Simulation summary

Crystal & Symmetry & Method & Remark & ΔHf [eV/atom] \\
\hline
ordered YZn0.5Hg0.5 & No. 225 & PET-OMat-S (machine-learned potential) & - & -0.43 \\
ordered Sn0.25Ge0.625Si0.125 & No. 6 & r2SCAN & doubtful: it includes the strain energy of another functional's geometry & 0.08 \\